Computed values

Within HSE06, a P-for-Al substitution ($\mathrm{P_{Al}}$) in sapphire (Al$_{2}$O$_{3}$) (spin-1/2 center with charge -3 and roughly C1 symmetry) (remark: this charge is never the stable one) is found to have a total aluminum spin population of 0.07 electrons, a total oxygen spin population of 0.36 electrons and a total phosphorus spin population of 0.58 electrons.